First-principles data

[rMS-RPBEl] tetragonal Pt3Ag5 intermetallic (P4/mmm): average DOS within approximately ±0.2 eV of the Fermi level = 0.745 states/eV per atom
[PBEsol] AuSn (Pnma), (010) surface, 10.7 Å film: average DOS within approximately ±0.2 eV of the Fermi level = 0.452 states/eV per atom
[PBEsol] (010) monoclinic Bi3SbSc4 surface (P2/c), 8.3 Å thick film: average DOS within approximately ±0.2 eV of the Fermi level = 0.460 states/eV per atom
[optPBE-vdW] tetragonal cobalt zinc silicide (Co2ZnSi) (P4/mmm), (110) facet, 15.2 Å thick film: average DOS within approximately ±0.2 eV of the Fermi level = 0.654 states/eV per atom
[PBEsol] monoclinic Ca3Ni2Ga4 intermetallic (C2/m): average DOS within approximately ±0.2 eV of the Fermi level = 0.561 states/eV per atom, Voigt–Reuss–Hill shear modulus = 23.75 GPa, Hill Young's modulus E_H = 62.67 GPa, Poisson's ratio (Voigt–Reuss–Hill average) = 0.319, longitudinal acoustic velocity (polycrystalline average) = 4.301 km s⁻¹, speed of sound (shear waves, polycrystal) = 2.216 km s⁻¹
[OFR2] monoclinic SrPt2In2 intermetallic (P2_1/m): average DOS within approximately ±0.2 eV of the Fermi level = 0.484 states/eV per atom
[r²SCAN] orthorhombic NbWMo4 intermetallic (Cmm2), (010) facet, 8.9 Å thick film: average DOS within approximately ±0.2 eV of the Fermi level = 0.786 states/eV per atom
[r2SCAN+rVV10] ZrNiSi (P4/nmm): average DOS within approximately ±0.2 eV of the Fermi level = 0.548 states/eV per atom
[PBEsol] Sc3Ru2Pt, (101) film, about 12 Å thick ({310} on the underlying cubic axes): average DOS within approximately ±0.2 eV of the Fermi level = 0.505 states/eV per atom
[r2SCAN+rVV10] trigonal Fe2Co3Ga intermetallic (P-3m1), (10-10) facet, 3.4 Å thick film: average DOS within approximately ±0.2 eV of the Fermi level = 0.479 states/eV per atom, spin polarization ratio near the Fermi energy = -41.15 %, maximum local spin moment = 3.166 μB
[r2SCAN+SOC] tetragonal Ti4IrAu intermetallic (P4/mmm), (101) facet, 11.6 Å thick film: average DOS within approximately ±0.2 eV of the Fermi level = 0.653 states/eV per atom
[v2-sregTM] rhombohedral terbium thallium selenide (TbTlSe2) (R-3m): average DOS within approximately ±0.2 eV of the Fermi level = 1.309 states/eV per atom, mean carrier speed at the Fermi energy = 0.564 10⁵ m/s, spin polarization ratio near the Fermi energy = -96.81 %, maximum local spin moment = 5.768 μB
[r²SCAN] Pt3Cu intermetallic, thin film exposing the (110) face, parent-cubic {100} orientation, thickness of about 10 Å, with replacement of the outermost platinum by titanium: average DOS within approximately ±0.2 eV of the Fermi level = 0.717 states/eV per atom, spin polarization ratio near the Fermi energy = 25.60 %, maximum local spin moment = 1.257 μB
[r²SCAN] orthorhombic RuSn4 intermetallic (Ccce), (110) facet, 5.5 Å thick film: average DOS within approximately ±0.2 eV of the Fermi level = 0.586 states/eV per atom
[HSE06] tetragonal LaY4Au5 intermetallic (P4/mmm), (110) facet, 5.0 Å thick film: average DOS within approximately ±0.2 eV of the Fermi level = 0.748 states/eV per atom
[rev-vdW-DF2] ZrTiPt2Si2 (Pmc21), (010) surface, 22.3 Å film: average DOS within approximately ±0.2 eV of the Fermi level = 0.467 states/eV per atom
[BEEF-vdW] tetragonal MnFe2Ni intermetallic (I4/mmm), (100) facet, 5.2 Å thick film: average DOS within approximately ±0.2 eV of the Fermi level = 1.277 states/eV per atom, spin polarization ratio near the Fermi energy = -30.03 %, maximum local spin moment = 3.532 μB
[MS1] SrTl intermetallic, thin film exposing the (110) face, ~8 Å thick, outermost Sr replaced by Ba (remark: doubtful): average DOS within approximately ±0.2 eV of the Fermi level = 0.484 states/eV per atom
[HSE06] cubic cesium thallium manganese chloride (Cs2TlMnCl6) (Fm-3m), (110) facet, 11.2 Å thick film: average DOS within approximately ±0.2 eV of the Fermi level = 0.104 states/eV per atom, spin polarization ratio near the Fermi energy = 100 %, maximum local spin moment = 4.464 μB
[vdW-DF3-opt1] tetragonal titanium nickel silicide (TiNiSi2) (P4/nmm), (101) facet, 9.8 Å thick film: average DOS within approximately ±0.2 eV of the Fermi level = 0.693 states/eV per atom
[PBEsol] monoclinic FeIr4Rh3 intermetallic (C2/m), (010) facet, 5.4 Å thick film: average DOS within approximately ±0.2 eV of the Fermi level = 1.610 states/eV per atom, spin polarization ratio near the Fermi energy = -0.89 %, maximum local spin moment = 2.914 μB
[PBEsol] (001) cubic V surface (Pm-3n), 8.9 Å thick film: average DOS within approximately ±0.2 eV of the Fermi level = 1.518 states/eV per atom
[HISS] Y2PdGa (P4/mmm): average DOS within approximately ±0.2 eV of the Fermi level = 0.453 states/eV per atom, mean carrier speed at the Fermi energy = 5.494 10⁵ m/s
[PBEsol] tetragonal ZrAu intermetallic (P4/nmm), (110) facet, 12.4 Å thick film: average DOS within approximately ±0.2 eV of the Fermi level = 0.713 states/eV per atom